compound & symmetry & functional & volume [Å³ per atom] \\
\hline
NaCdSb & F-43m & DFT-r2SCAN & 27.8 \\